According to r2SCAN on r2SCAN+rVV10 geometries, a substrate-free alpha-Ga2O3 film (R-3c corundum) with (10-10) orientation and 3 layers of cations (indices based on a 5.0 × 5.0 × 13.4 Å unit cell, bare surfaces) (remark: not checked against measurements) has a parent-crystal energy versus bulk β (C2/m) phase of 28.6 meV per cation.